First-principles data

When a complex of a Na-for-Zn substitution and an In-for-Zn substitution in ZnO (charge 0) is calculated with DFT (r2SCAN), the q$_{Bader}$(Zn) for one atom 3.9 Å from the defect center is 1.27 e, the Zn Bader charge averaged over 2 atoms located 4.3 Å from the center of the defect is 1.27 e, the q$_{Bader}$(O) for one atom 4.5 Å from the defect center is -1.28 e and the Zn Bader charge averaged over 2 atoms located 4.6 Å from the center of the defect is 1.27 e.
When a complex of a Cd-for-Ga substitution and an As-for-N substitution in GaN (charge 0, spin 1/2, about Cs symmetry, nucleus: As with 3 Ga at 2.27 to 2.28 Å and 1 Cd at 2.47 Å, part of the defect and with the most spin) is calculated with hybrid DFT (HSE06), the ⁷⁵As NQCC is 231 MHz, the electric field gradient asymmetry parameter is 0.02, the atomic spin population (Voronoi partitioning) is 0.489 electrons, the spin-up minus spin-down s occupation in the atom's PAW sphere is 0.007 electrons and the p contribution to the site's PAW-sphere spin magnetisation is 0.287 electrons.
We ran DFT (r2SCAN) on Si on Al's site next to interstitial H in alpha-Al2O3 (space group R-3c) (net spin 1 μB at charge +1 and 0 μB at charge 0, in a metastable form at charge 0) (remark: one charge is never the lowest (negative U)) and found that its generalised configuration coordinate offset ΔQ between the +1 and 0 charge states is 2.52 amu^½ Å and its largest atomic displacement between the +1 and 0 charge states is 0.28 Å.
We ran HISS on In on Hf's site next to interstitial H in monoclinic HfO2 (space group P21/c) (net spin 0 μB at charge 0 and 1 μB at charge -1) (remark: one charge is never the lowest (negative U); such values missed their lab check) and found that its E(q = 0, R$_{eq}$ of q = -1) − E(q = 0, R$_{eq}$ of q = 0) is 1.14 eV, its mean number of phonons emitted (Huang–Rhys factor) on relaxing in charge state 0 from the charge -1 geometry is 28, its ħΩ (charge 0, 0/-1 configuration coordinate) is 34 meV and its ħΩ (charge -1, 0/-1 configuration coordinate) is 31 meV.
We ran optB88-vdW//rev-vdW-DF2 on Al-terminated Ni$_2$Al$_3$(10$\bar{1}$1) slab with adsorbed cyclo[C(CHCH$_3$)CHCHCHCH] (remark: the same calculation in rev-vdW-DF2 missed its lab check) and found that its binding energy to the surface (negative if bound) is -2.87 eV and its ΔE$_f$ [CH$_4$(g)/H$_2$(g) reference] is 5.35 eV.
We ran LAK on r²SCAN geometries on a Ga atom (bonded to 4 O; 2.15 Å from the defect) at an O vacancy (charge +2; the missing O was bonded to 1 Ga and 2 Zn; nearest metals Ga at 2.2 Å, Zn at 2.4 Å, Zn at 2.6 Å, Ga at 3.2 Å and Ga at 3.5 Å) in amorphous In-Ga-Zn-O (In:Ga:Zn = 1:4:1) (remark: such values missed their lab check; a learned potential made the glass; includes a lasting rearrangement of the glass) and found that its ⁷¹Ga quadrupole coupling C_Q (eQV_zz/h) is 42.1 MHz.
We ran DFT (LDA) on zinc and titanium co-doped zinc blende Al$_{0.67}$Sc$_{0.33}$N, 2.08 at.% Zn and 2.08 at.% Ti on the cation sublattice (stress-free, one quasi-random Al30Sc16TiZnN48 cell) (remark: the same calculation in HSE06 missed its lab check) and found that its computed E$_{gap}$ (counting any defect levels) is 2.35 eV.
We ran DD-PBE0 + transition-state theory with r²SCAN prefactors on hydrogen interstitial in a-InGaZnO$_4$ (168-atom sample no. 6) (remark: a learned potential made the glass; the activation energy is too high, to judge by measurements) and found that its base-10 logarithm of the diffusivity prefactor D$_0$ in cm²/s in the +1 charge state, 100–400 °C is -1.5.
When the reaction Hf(py)2* + 4 F* → Hf vacancy + HfF4(py)2(g) (py = pyridine) at a top Hf atom (originally bonded to 6 F; already out on the surface, 6.3 Å from its lattice site) on fluorinated monoclinic HfO2(-111), with 18.3 F per nm² (in a rebuilt form of the surface, 1.31 nm² cell) is calculated with RPBE//r²SCAN+rVV10 (remark: not checked against measurements; crowded by its periodic images; the surface has many rebuilt forms, and lower ones may exist; the surface is metastable, as it has a lower form), the energy required for desorption of the etch product is 0.42 eV.
We ran ωB97M-V/SMD//B3LYP-D4 on the aqueous-phase hydrolysis of the Y-O linkage by water in the Y(OH)$_2$(H$_2$O)-OY(OH)$_2$(H$_2$O) cluster representing Y$_2$O$_3$ (3 further explicit waters, in pure water, hydrolysis) (remark: this method missed its lab check; the metal has fewer neighbors than in many solids, so may react far more easily than its film; the metal may hold too few waters; ωB97M-V's barriers on metals are below measured ones; forms with a further bridge, which can be much lower, were left out) and found that its overall free-energy barrier ΔG‡ (25 °C, largest climb from the reactants or any earlier minimum) is 36.6 kJ mol⁻¹ and its log10 of the reaction rate per bond in 1/s from the Eyring equation for pure water at 25 °C is 6.4.
We ran transition-state theory on r²SCAN+rVV10 on the etch step NF3(g) → F (on 1 W) + NF2 (on 1 O) (NF3 breaking its N-F bond) on bare m-WO$_3$(001) surface (1.08 nm² cell) (remark: not checked against measurements) and found that its log10(rate/s⁻¹) per free site, from the gas at 1 Torr and 25 °C is -4.0, its log10(rate/s⁻¹) per free site, from the gas at 1 Torr and 250 °C is -1.7, its log10(rate/s⁻¹) per free site, from the gas at 1 Torr and 600 °C is -0.4, its lg(k/s⁻¹) at 25 °C, reactant already adsorbed is -0.1, its lg(k/s⁻¹) at 250 °C, reactant already adsorbed is 5.2 and its lg(k/s⁻¹) at 600 °C, reactant already adsorbed is 8.1.
We ran DFT (r2SCAN) on a Zn atom (bonded to 4 O; 2.61 Å from the defect) at interstitial H (charge +1; as a hydroxyl; nearest metals Zn at 2.5 Å, Ga at 2.5 Å, Zn at 2.6 Å, Zn at 2.9 Å and Zn at 3.1 Å) in amorphous Ga-Zn oxide (Ga:Zn = 1:2) (remark: not checked against measurements; a learned potential made the glass; without the cell's charged background, about 0.2 eV higher per unit of positive charge; with the core hole its sign may differ) and found that its initial-state ΔBE(Zn 1s) vs. the Zn mean in the defect-free film is -0.27 eV and its Zn 1s binding energy shift in the initial-state approximation, relative to the same atom without the defect is 0.56 eV.
We ran DFT (LDA) on a stack of 6 WS$_2$ monolayers in AbA CaC AbA BcB AbA BcB order (sites lettered from the bottom, anions in capitals) (remark: not checked against measurements; the LDA lacks long-range dispersion) and found that its areal binding energy per interlayer interface is 12.09 meV Å⁻².
When the elementary step SiI$_2$* → SiI* + I* at the Si/Ti-terminated (0001) surface of Ti$_5$Si$_3$ is calculated with rev-vdW-DF2 (remark: not checked against measurements; the program warned about an electronic state), the reaction energy for separately adsorbed reactants and products is -0.95 eV.
We ran DD-PBE0 on HSE06 geometries on a complex of a Si-for-La substitution and a F-for-O substitution in A-type La$_2$O$_3$ (charge +1, spin 1/2, on the O site with 6 La at a mean 2.73 Å, about C1 symmetry) (remark: this charge is never the stable one; the cell is far too small for this state) and found that its spin population summed over all F atoms is 0.00 electrons, its spin population summed over all La atoms is 0.55 electrons, its spin population summed over all O atoms is 0.45 electrons and its spin population summed over all Si atoms is 0.00 electrons.
When the reactant complex of the gas-phase protolysis Al(CH3CH(CH3)O)(CH3O)(CH3) + CH3OH → Al(CH3CH(CH3)O)(CH3O)2 + CH4 (singlet) is calculated with PW6B95-D3(BJ)//ωB97X-D3(BJ) (remark: not checked against measurements), the relative enthalpy at 298 K (vs. separated reactants) is -87.7 kJ mol⁻¹.
We ran PBEsol + Kubo-Greenwood on Y lattice sites left vacant at random in AlY (space group No. 63) (6.2 per 100 lattice sites, or 12% of the Y sites, atoms at rest, averaged over directions) (remark: even the perfect host changes shape in PBEsol, so it may not keep this structure; the lattice partly rebuilt itself on relaxing; a cell changed shape, which a film might not allow) and found that its ρ$_{res}$ is 161 μΩ·cm and its specific residual resistivity of the defects ρ$_0$/c is 26 μΩ cm per % of sites.
When a complex of the vacancy and the O interstitial in Al (space group No. 225) is calculated with RPBE + defect scattering theory, the specific residual resistivity (dilute limit) is 3.96 μΩ cm per at.%.
We ran optB88-vdW on rev-vdW-DF2 geometries on an ordered monolayer of the amine C10H6F17N (R-NH2 → RNH2*, R = 1H,1H,2H,2H-perfluorodecyl) on bare θ-TaN(0001), ending in Ta (3.84 molecules per nm², 2 per cell) (remark: this kind of calculation missed its lab check; such changes were mostly too negative; noisy by about 0.05 eV) and found that its work function change upon coating is -1.02 eV.
We ran hybrid DFT (HSE06) on a Si dangling bond (backed by two Si and one O) with added F near the interface of Al-doped HfO2/SiO2 on Si(001) (0.5 Å into the Si from interface 4, the lower (001) face of Si against SiO2) (remark: one site in one model; the site was built around H, so may be tight; a lower structure may be missing; not checked against measurements) and found that its dissociation energy for release of a free F atom, defect charge q = 0 in both initial and final states is 6.23 eV, its BE relative to gas-phase atomic F (E$_F$ − E$_V$ = 0 in Si, positive = favorable binding) is 5.95 eV, its F detachment energy to a free atom (electron chemical potential at Si midgap, positive if bound) is 6.23 eV and its F binding energy with respect to the isolated atom, Fermi energy at the conduction-band edge of Si (positive if binding is favourable) is 6.23 eV.
We ran harmonic transition-state theory on optB88-vdW//rev-vdW-DF2 on the bond-breaking step HCHO* → HCO* + hydrogen adatom on ruthenium (0001) with a preadsorbed C$_2$H$_5$ density of 5.9 nm⁻² (1.02 nm² cell) (remark: the same calculation in rev-vdW-DF2 missed its lab check on clean surfaces' barriers) and found that its log10 of the forward rate coefficient in s⁻¹ at 200 °C is 12.2, its log10 of the forward rate coefficient in s⁻¹ at 300 °C is 12.4 and its log10 of the forward rate coefficient in s⁻¹ at 400 °C is 12.6.
When Rh diffusion via vacancies in W$_2$C (space group No. 162) (on W's site, paired with a vacancy of W, rich limits set by the pure elements or spontaneous vacancies, ignoring other compounds) is calculated with optB86b-vdW on r²SCAN geometries (remark: the same calculation in r2SCAN missed its lab check; diffusion in real samples may be far faster), the activation energy of diffusion with equilibrium vacancies, W-rich is 4.27 eV and the activation energy of diffusion with equilibrium vacancies, C-rich is 4.19 eV.
We ran hybrid DFT (HSE06) on a complex of Sn at a substitutional site and N at a substitutional site in C (space group No. 227) (in its lowest form at each charge) and found that its change in defect formation energy at -1.5% volumetric strain under hydrostatic deformation, charge state +1, Fermi level at the VBM is 710 meV, its change in defect formation energy at +1.5% volumetric strain under hydrostatic deformation, charge state +1, Fermi level at the VBM is -692 meV, its change in defect formation energy at -2% biaxial strain in the (001) plane, most favorable orientation, charge state +1, Fermi level at the VBM is 1815 meV, its change in defect formation energy at +2% biaxial strain in the (001) plane, most favorable orientation, charge state +1, Fermi level at the VBM is -1367 meV, its E$_{form}$(ε = -1%) − E$_{form}$(ε = 0), uniaxial σ ∥ [110], q = +1, E$_F$ = E$_V$, lowest-energy orientation is 445 meV and its E$_{form}$(ε = +1%) − E$_{form}$(ε = 0), uniaxial σ ∥ [110], q = +1, E$_F$ = E$_V$, lowest-energy orientation is -358 meV.
When a surface Si atom (bonded to 3 Si, and to S of the adsorbate; 0.6 Å below the adsorbate-free surface's top heavy atom) beside adsorbed atomic S on hydrogen-passivated Si(111) surface with one H per outermost Si atom (coverage 0.87 per nm²) is calculated with r²SCAN on r²SCAN+rVV10 geometries (remark: at best metastable, as a reacted form is lower; a bond of the surface opens), the ground-state Bader charge of Si is 0.36 e and the final-state Bader charge of Si, including the core-hole charge is -0.86 e.